DFT results

Compound, Space group, System, Method, Remark, Result
Cu2 S3 Si1, "Imm2, No. 44", p-type conduction, HSE06 + SOC, -, "S (600 K, doping 1e+18 cm⁻³) 645 uV/K; S (600 K, doping 1e+19 cm⁻³) 447 uV/K; S (600 K, doping 1e+20 cm⁻³) 249 uV/K; S (600 K, doping 1e+21 cm⁻³) 68 uV/K"
In2 Mg2 S1 Se4, "P-3m1, No. 164", -, r²SCAN+rVV10 and r²SCAN, -, strongest IR peak position 209 1/cm; integrated IR intensity (strongest peak) 1205 km/mol; sum of IR intensities 2845 km/mol; maximum polar-mode LO frequency ωLO 323 1/cm
Be2PN3, Cmc21, -, r²SCAN, signs depend on the cell's orientation, e15 coefficient 0.12 C m⁻²; e24 coefficient 0.20 C m⁻²; e31 coefficient 0.08 C m⁻²; e32 coefficient 0.01 C m⁻²; e33 coefficient -0.04 C m⁻²
Bi2 Se2 Te1, "R3m, No. 160", at a temperature of 300 K, r²SCAN+rVV10, -, Λ_median of heat-carrying phonons 37 nm; median vg of heat-carrying phonons 1.4 km s⁻¹; median relaxation time τ of the heat carriers 24 ps